Computed values

crystal & symmetry & system & functional & remark & result \\
\hline
anatase cell of 8 TiO$_{2}$ units in which bismuth replaces 2 of the titanium atoms and 1 oxygen atom is missing & - & most stable of the configurations tested, unstressed P-1 structure, axes as in ideal anatase with a ≤ b & r2SCAN+rVV10 & not checked against measurements; the anatase cell is probably only metastable & a 3.739 Å; unit cell parameter b 3.880 Å; unit cell parameter c 10.418 Å; V/f.u. 37.65 Å^3; max. cell-angle deviation from 90° 4.7 degrees \\
the reaction MoH2Cp2* + O* → MoH2(cyclo[CCHCHCHCH])(Cp)* + OH* on Mo(321) & - & - & harmonic transition-state theory on r2SCAN+rVV10//rev-vdW-DF2 & the same calculation in rev-vdW-DF2 missed its lab check on barriers; a much lower path may exist & log10 of the forward rate coefficient in s⁻¹ per surface site at 200 °C, for unit coverages of the reactants -12.1; log10 of the forward rate coefficient in s⁻¹ per surface site at 300 °C, for unit coverages of the reactants -7.7; log10 of the forward rate coefficient in s⁻¹ per surface site at 400 °C, for unit coverages of the reactants -4.6; log10 of the reverse rate constant in s⁻¹ at 300 °C, per site at unit coverages -14.7 \\
amorphous InGaZnO4 with 6.9 OH per nm² & - & Si atom (bonded to 4 Cl, and to 2 O of the surface) of intact adsorbed SiCl4, coverage 0.86 per nm² & PBEsol ΔSCF on r2SCAN+rVV10 geometries & not checked against measurements; one small patch, and a learned potential made the glass; the surface is metastable, as it has a lower form; at best metastable, as a reacted form is lower & XPS chemical shift of Si 2p3/2 vs. Si bonded to 4 Cl in SiCl$_{4}$(g) -2.02 eV \\
gaseous ScI & - & name: scandium monoiodide & binary-encounter-Bethe (BEB) theory on Hartree-Fock orbitals with an ωB97M-V threshold & not checked against measurements; Hartree-Fock's electronic state may differ from DFT's; a ground state's spin is unsure & total electron impact ionisation cross-section at 8 eV 0.635 Å²; total electron impact ionisation cross-section at 10 eV 1.48 Å²; total electron impact ionisation cross-section at 12 eV 3.20 Å²; total electron impact ionisation cross-section at 15 eV 5.46 Å²; total electron impact ionisation cross-section at 20 eV 7.89 Å²; total electron impact ionisation cross-section at 30 eV 10.1 Å² \\
sinoite (Si$_{2}$N$_{2}$O) & - & H$_\text{i}$ center, total magnetic moment 0 μB for q = +1 and 1 μB for q = 0 & HSE06 + one-dimensional multiphonon theory & a lower electronic state was found; one charge is never the lowest (negative U); the carrier changes its orbital on the way; one vibration describes it poorly; such values missed their lab check badly, and real capture can be far faster & direct multiphonon hole capture cross-section at 300 K, charge state 0 9.7e-16 cm²; direct multiphonon hole capture cross-section at 150 K, charge state 0 1.2e-15 cm²; direct multiphonon hole capture cross-section at 450 K, charge state 0 9.2e-16 cm²; C$_{p}$ (300 K, direct multiphonon capture, defect charge q = 0 before capture) 7.5e-09 cm³/s; local Arrhenius activation energy of the cross-section for capturing a hole at charge 0, near 300 K 0.00 eV \\
ScRh3B & Pm-3m & r2SCAN structure & r2SCAN+SOC + Boltzmann transport with a constant mean free path & the same calculation in r2SCAN missed its lab check & 295 K Hall concentration (unsigned, from the mean Hall coefficient) 5.18 ×10²² cm⁻³; carrier Hall mobility normalised to a mean free path of 1 nm at 295 K 0.967 cm²/(V s) \\
gas-phase reaction TiCp(OMe)3 + H2O → TiCp(OH)(OMe)2 + MeOH & - & - & transition-state theory on ωB97M-V//PBE0-D3(BJ) & not checked against measurements; the barrier from the reactants' complex may be much higher & log10 of the effective first-order rate constant in s⁻¹ for 100 Pa of coreactant at 200 °C -2.0; log10 of the effective first-order rate constant in s⁻¹ for 100 Pa of coreactant at 300 °C -1.3; log10 of the effective first-order rate constant in s⁻¹ for 100 Pa of coreactant at 400 °C -0.9 \\
amorphous InGaZnO$_{4}$ capped with amorphous Al$_{2}$O$_{3}$ & - & Zn atom (bonded to 4 O at 1.91 to 2.10 Å; 1.8 Å into the amorphous InGaZnO4 from the interface) in a stack & HSE06 hybrid DFT & one small model of the interface & ground-state intrinsic atomic orbital charge q$_{IAO}$ of Zn 1.52 e \\
211 MAX phase V$_{2}$AlC & - & - & RPBE & not checked against measurements & square of the intraband plasma energy along the a axis 19.3 eV²; c-axis Drude plasma energy squared 5.13 eV² \\
Cu & No. 225 & Ta_Cu at the (111) extrinsic stacking fault & r2SCAN meta-GGA & - & Bader charge on Ta at the site closest to the fault plane 1.18 e; nearest-neighbour distance of Ta at the site closest to the fault plane 2.581 Å; QTAIM charge of Ta at a site remote from the fault 1.18 e; shortest interatomic distance to Ta at a site far from the fault 2.581 Å; V$_{rel}$ (far from the fault) 7.9 Å^3 \\
(0001)-oriented β-Si$_{3}$N$_{4}$ covered by NH$_{2}$ and NH species at respective areal densities of 6.0 and 6.0 per nm² & - & etch step (*N)2(*NH)Si(SH) + H2O(g) → (*N)2(*NH)Si(OH) + H2S(g) (H2O replacing SH), computational cell spanning 1.50 nm² in the surface plane & rev-vdW-DF2//r2SCAN+rVV10 & not checked against measurements & pre-reaction adsorption energy (negative = favorable) -0.39 eV; reaction energy from separated reactants to separated products -0.60 eV; reaction energy from separated reactants to adsorbed products -0.93 eV; E$_{des}$ of the gaseous product 0.33 eV \\
gas-phase dissociative ionization e⁻ + SiEt(NMe2)3 → SiEt(NMe2)2⁺ + NMe2 + 2 e⁻ & - & - & ωB97M-V//ωB97X-D3(BJ) & not checked against measurements & minimum energy thermochemically required for the reaction at 0 K 9.22 eV \\
dissociation of gaseous TaCl(NH$_{2}$)⁺ into Ta(NH$_{2}$) and Cl⁺ & - & - & ωB97M-V//ωB97X-D3(BJ) & not checked against measurements; a ground state's spin is unsure & ΔE$_{diss}$(0 K) 10.77 eV \\
Ge–H bond cleavage in the germanium cluster model GeH(GeH$_{3}$)F-H by HF$_{2}$⁻ in aqueous solution & - & with 3 extra water molecules treated explicitly, 1 mol L⁻¹ etchant, direct pathway involving no adduct & B3LYP-D4/C-PCM & this method missed its lab check; ωB97M-V's barriers for Ge and SiGe are far above those from measured etch rates & Gibbs free energy increase at 25 °C between the two points that define the ωB97M-V barrier 132.1 kJ/mol \\
diamond cubic Si & Fd-3m & interstitial Zr, charge +1, spin 3/2, about Td symmetry, nucleus: Si with 4 Si at 2.34 to 2.36 Å, 4.54 Å from the atom with the most spin, mean of 12 alike & PBEsol on HSE06 geometries & - & net spin within the atom's Voronoi cell 0.016 electrons \\
HfO$_{2}$(-111) (monoclinic, hydroxylated, 2.3 terminal OH nm⁻² + 2.3 bridging OH nm⁻²) & - & C atom (bonded to O and 2 C) of intact adsorbed hexafluoroacetylacetone (enol), θ = 0.76 nm⁻² & r2SCAN ΔSCF on r2SCAN+rVV10 geometries & its lab check passed, but had no case like this; at best metastable, as a reacted form is lower; a bond of the surface opens & C 1s binding energy (referenced to the vacuum level of the adsorbate-free surface, calibrated to one measured line) 292.17 eV \\
the reaction Rh(acac)(cod)* → Rh(acac)* + cod* on Rh(211) & - & acac: acetylacetonate, cod: 1,5-cyclooctadiene & harmonic transition-state theory on RPBE//rev-vdW-DF2 & only an estimate, as no saddle converged & decadic logarithm of the forward rate coefficient in s⁻¹ at 200 °C 1.0; decadic logarithm of the forward rate coefficient in s⁻¹ at 300 °C 3.4; decadic logarithm of the forward rate coefficient in s⁻¹ at 400 °C 5.1; log10 of the reverse rate constant in s⁻¹ at 300 °C, per site at unit coverages -8.1; log10 γ at 300 °C, γ = reaction probability per gas-surface collision -16.9 \\
SiI3 adsorbed on Si-terminated PtSi(011) (axes b < a < c) & - & - & r2SCAN+rVV10//rev-vdW-DF2 & the same calculation in rev-vdW-DF2 missed its lab check; a pose with a barely broken bond is lower; some starts fell apart, so it may be short-lived & formation energy referenced to gas-phase HI, SiH$_{4}$ and H$_{2}$ -3.73 eV \\
clean W(110) & - & HfCl4 adsorbed on a full inhibitor layer of CF3COOH (bound by CF3COOH → C2OF3* + O* + ½ H2; 3.4 per nm²), less one molecule per cell,, cell footprint 1.48 nm² & r2SCAN+rVV10 & - & minimum Hf(molecule)–O(inhibitor) distance 2.27 Å; d(Cl_ads–W_surf), shortest 2.59 Å; precursor Hf height relative to the top of the undisturbed layer (highest heavy atom) -1.1 Å; Bader net charge of the adsorbate -0.03 e \\
Zr$_{3}$O & No. 167 & at the r2SCAN equilibrium geometry & HSE06 hybrid DFT & - & mean Fermi velocity v$_{F}$ 4.19 ×10⁵ m/s \\
reaction Co$_{2}$(CO)$_{8}$(cr) = Co$_{2}$(CO)$_{8}$(g) & - & molecular crystal, space group P21/m, Z = 4 in the primitive cell & r2SCAN-D4//rev-vdW-DF2 & the same calculation in rev-vdW-DF2 missed its lab check on differences between like compounds & static sublimation energy without vibrational contributions 90.4 kJ/mol; solid-to-gas enthalpy change at 298 K 85.5 kJ/mol; D4 dispersion contribution to the static sublimation energy 51.6 kJ/mol \\
gas-phase dissociative electron attachment e⁻ + TaCl(NMe2) → Ta(NMe2)⁻ + Cl & - & - & B2GP-PLYP-D3(BJ)//ωB97X-D3(BJ) & not checked against measurements; a ground state's spin is unsure & minimum energy thermochemically required for the reaction at 0 K 4.97 eV \\
CoAl & Pm-3m & free-standing 1.27 nm thick (100) film, 9 atomic layers, both faces Al-terminated & r2SCAN on rescaled PBEsol geometries & this method missed its lab check on elements' work functions & WF 3.71 eV \\
the gas-phase reaction Ru(cyclo[CHCHCHCHN])(EtCp) + SiF(OSiH3)3 → Ru(EtCp)F + Si(OSiH3)3(cyclo[NCHCHCHCH]) & - & second reactant: a molecular model of a fluoride; surface modeled: silica & ωB97X-D3(BJ) & - & internuclear separation of the reacting Ru–N bond in the first reactant 2.18 Å; Mayer bond order of the first reactant's reacting ruthenium–nitrogen bond 0.42; q$_{Hirshfeld}$(Ru) in the first reactant 0.31 e; d(Si–F) of the reacting bond in the second reactant 1.58 Å; second-reactant Mayer bond order for the Si–F bond that undergoes reaction 1.22; Hirshfeld charge of the reacting Si atom in the second reactant 0.63 e \\